Calculated properties

According to hybrid DFT (HSE06), 12R-Ba₄ZrRu₃O₁₂ has a maximum local spin moment of 1.284 Bohr magnetons. According to mBJ, monoclinic aluminum vanadium niobium oxide AlVNb₂O₈ (space group Cm) has a maximum local spin moment of 1.746 Bohr magnetons. According to PBEsol+U, tetragonal Cl1 Pr1 Te1 (space group P4/nmm) has a maximum local spin moment of 1.925 Bohr magnetons. At the AM05 level, monoclinic Hf1 In2 Mn1 S6 Ti1 (space group C2) shows a maximum local spin moment of 4.120 Bohr magnetons. According to r2SCAN+SOC, cubic titanium iridium cobalt silicide TiIrCoSi (space group F4̄3m) (remark: not the ground state) has a maximum local spin moment of 1.648 Bohr magnetons and a maximum on-site orbital magnetic moment (absolute value) of 0.017 Bohr magnetons. According to DFT (r2SCAN), the (100) face of tetragonal Pb₂FeTaO₆ (lead ferrotantalate) (space group I4/m) (8.4 Å slab) (remark: not the ground state) has a maximum local spin moment of 4.041 Bohr magnetons. According to hybrid DFT (HSE06), a cubic Ti-V-Rh-Ga compound TiVRhGa(110) slab (space group F4̄3m) (4.3 Å slab) has a maximum local spin moment of 2.511 Bohr magnetons. According to optPBE-vdW, orthorhombic lithium iron bromide Li₂FeBr₄ (space group Cmmm) has a maximum local spin moment of 3.466 Bohr magnetons.